Computed values

TiCl3, sheet, +1% uniaxial strain along a shortest lattice vector by PET-OMat-S (machine-learned potential) -> energy relative to the unstrained cell 0.019 meV/atom, uniaxial stress, positive in tension 0.114 N/m